DFT results

the gas-phase ion-pair formation e⁻ + SnFI → SnF⁺ + I⁻ + e⁻ by r2SCAN-D4//ωB97X-D3(BJ) (remark: not checked against measurements) → thermochemical threshold at 0 K 7.19 eV